## monoclinic ZrO2(001) with a bridging hydroxyl coverage of 7.5 OH/nm², reaction O-H* + AlMe2Cl → O-AlMeCl* + CH4 (first ligand exchange), A = 1.07 nm² per surface cell
r²SCAN+rVV10 results
remark: not checked against measurements
adsorption energy before reaction (negative if bound): -2.22 eV
reaction energy (from the separated reactants to the separated products): -2.32 eV
reaction energy (from the separated reactants to the separated products, at the best site found): -3.86 eV
reaction energy (from the separated reactants to the adsorbed products, before desorption): -2.49 eV
desorption energy of the gaseous product: 0.17 eV

## SiBr3I* on the Si-terminated hexagonal MoSi2(10-11) surface
optB88-vdW//rev-vdW-DF2 results
remark: the same calculation in rev-vdW-DF2 missed its lab check on binding energies
harmonic free energy of adsorption at 10 Pa (200 °C): 0.61 eV
harmonic free energy of adsorption at 10 Pa (300 °C): 0.88 eV
harmonic free energy of adsorption at 10 Pa (400 °C): 1.14 eV

## otherwise clean Si(001)-2×1, reaction H* + H* → H2(g) (recombinative desorption) at neighbouring atoms of two dimers in one row (Si-H and Ge-H), 2.36 nm² cell
transition-state theory on r²SCAN+rVV10 results
remark: this method missed its lab check on barriers; the reference surface relaxed to a lower form
log10 of the rate constant of crossing the barrier in s⁻¹ (400 °C): -0.5
log10 of the rate constant of crossing the barrier in s⁻¹ (600 °C): 2.7
log10 of the rate constant of crossing the barrier in s⁻¹ (800 °C): 4.7
log10 of the rate constant of crossing the barrier in s⁻¹ (1000 °C): 6.1

## β-Si3N4, H in an interstitial position paired with a C dopant on a N site, minimum-energy configuration at every charge state
DD-r²SCAN results
remark: not checked against measurements
relaxation volume (charge 0): 4.2 Å³
slope of the formation energy with tensile biaxial strain in the (001) plane (charge 0): -101 meV/%
slope of the formation energy with tensile strain under uniaxial stress along [100] (charge 0, minimum over orientations): -73 meV/%
slope of the formation energy with tensile strain under uniaxial stress along [100] (charge 0, maximum over orientations): 24 meV/%

## Al0.67Sc0.33N (wurtzite), Y content 16.7% of cation sites, (0001) film, 0% biaxial strain, one Al24Sc16Y8N48 SQS
DFT (PBEsol) results
remark: the same calculation in r2SCAN+rVV10 missed its lab check
optical permittivity perpendicular to c: 5.92
optical permittivity along c: 6.20

## Mo(HF)NF adsorbed on Mo/N-terminated β-Mo2N(001)
r²SCAN+rVV10//rev-vdW-DF2 results
remark: the same calculation in rev-vdW-DF2 missed its lab check; some starts fell apart, so it may be short-lived
formation energy (against Mo(s), HF(g), NH3(g) and H2(g)): -1.22 eV

## amorphous In-Ga-Zn-O (In:Ga:Zn = 2:1:2), Zn atom (with a share of the trapped electrons; neighbours O at 1.96, 1.99 and 2.08 Å; nearest metal Zn at 2.46 Å; 2.44 Å from the defect) at interstitial H (charge -1; as a hydroxyl; nearest metals Ga at 2.4 Å, Zn at 2.4 Å, Zn at 2.6 Å, Zn at 2.7 Å and Zn at 2.9 Å)
LAK ΔSCF on r²SCAN geometries results
remark: not checked against measurements; a learned potential made the glass; metals trap two of the electrons, and in HSE06 such forms are almost never as stable as charge +1; includes a lasting rearrangement of the glass; without the cell's charged background, about 0.2 eV higher per unit of positive charge
core-level Zn 2p binding-energy shift (relative to its element's mean in the defect-free film): 0.20 eV

## aqueous Al(OH)2(H2O)-OAl(OH)2(H2O) + OH⁻ reaction (Al–O cleavage, Al2O3 cluster model), extra explicit H2O: 3, etchant: 1 mol/L, reaction type: hydrolysis
r²SCAN-D4/SMD//B3LYP-D4 results
remark: this method missed its lab check; includes the metal's uptake of water; the metal may hold too few waters; forms with a further bridge, which can be much lower, were left out
Gibbs energy of the reactant complex relative to the separated reactants (25 °C): -63.4 kJ/mol
Gibbs energy of the transition state relative to the separated reactants (Al-O breaks, 25 °C): -36.3 kJ/mol
Gibbs energy of the product complex relative to the separated reactants (25 °C): -52.9 kJ/mol

## a-InGaZnO4 (low density, 4.75 g/cc), In atom (bonded to 6 O at 2.08 to 2.32 Å), quenched sample no. 8, free of defects
r²SCAN with semicore states results
remark: such values missed their lab check, which had only other elements; a learned potential made the glass
quadrupole coupling C_Q of ¹¹⁵In: 197 MHz

## Zr substituting for one Rh atom at a depth of 4.3 Å in Rh(111)
BEEF-vdW on rescaled rev-vdW-DF2 geometries results
remark: the same calculation in rev-vdW-DF2 missed its lab check on pure metals
substitution energy (Zr taken from solid Zr, Rh returned to solid Rh): -2.19 eV

## Ba-doped monoclinic ZrO2 (P21/c) with Ba on 3.12% of cation sites and charge-compensating vacancies on 1.56% of O sites, epitaxial constraint: polar phase (001), biaxial strain +2%, orientation of lowest energy for this phase, 1 SQS, Zr31BaO63
r2SCAN meta-GGA results
remark: not checked against measurements
shortest edge of the pseudocubic cell: 5.176 Å
middle edge of the pseudocubic cell: 5.182 Å
longest edge of the pseudocubic cell: 5.414 Å

## first transition state in the aqueous cleavage of the Si-O bond of Si(CH2SiH3)(OH)2-OSiH3 (a cluster model of a low-k film or a silane's monolayer) by HF with H3O⁺, 3 further explicit waters, etchant at 1 mol/L, its parts already together, associative path; at this point: Si-F forms and 3 H transfers
B3LYP-D4/C-PCM results
Si-O distance (bond to the leaving group): 1.632 Å
magnitude of the imaginary frequency: 259 cm-1
Si-F distance (forming bond): 2.165 Å
angle between the forming bond and the bond to the leaving group: 84 degrees